Simulation summary

Formula & Space group & Case & Method & Remark & Result \\
\hline
rhombohedral FeBiO$_3$ & R3c, rhombohedral & +5.4% shear strain between [1-100] and [11-20] & r2SCAN meta-GGA & doubtful & hole mass (harmonic mean over directions) 3.158 m_e \\
K$_2$CaI$_4$ & C2/m, monoclinic & - & HSEsol & - & calculated band gap 4.49 eV \\
In$_2$TeSe & P$\bar{6}$m2, hexagonal & - & BLYP+D3(BJ) & - & lowest optical phonon at the zone centre (negative if imaginary) 27.14 cm⁻¹ \\
Mo$_2$MgCaN$_6$ & P1, triclinic & - & DFT (PBEsol) & doubtful: it relaxed to a cell whose proportions differ from the given one's by over 8% & hole mass (harmonic mean over directions) 0.962 m_e \\